{"formula": "Al2 Cr1 Ga1", "sg": "I4/mmm", "xc": "DFT (LDA)", "average DOS within approximately ±0.4 eV of the Fermi level [states/eV per atom]": 0.377, "largest local spin magnetic moment μ_spin [μB]": 1.672}